We ran PBEsol+D3(BJ) on CClSb [I4mm] and found that its calculated E_g is 2.4 eV.